ZrSiO₄ (I4₁/amd), Cu in an interstitial position by r²SCAN (remark: this charge state isn't settled) => dNN(Cu–O) at q = -2 2.05 angstrom, dNN(Cu–O) at q = -3 2.02 angstrom